Simulation summary

DFT (r2SCAN) predicts that BaAgNiAl₅ [C2/m, No. 12] (+0.75% [010] uniaxial strain) has a lattice constant a of 8.349 Å, a unit cell dimension b of 10.29 Å, a c-axis length of 8.344 Å, a density of 4.661 g/cc, an average nearest-neighbor distance ⟨dNN⟩ of 2.566 Å and a minimum distance from Ni to its nearest neighbors of 2.312 Å.